DFT results

With HSE06 hybrid DFT, we obtain for MgPdGa in P-62m a density of electronic states g(E) within roughly 0.2 eV on either side of the Fermi level of 0.280 states/eV per atom.
Calculations on a (001) slab of SrZn (about 12 Å thick, with Cd for the outermost Zn) with GGA-PBEsol yield a density of electronic states g(E) within roughly 0.2 eV on either side of the Fermi level of 0.941 states/eV per atom.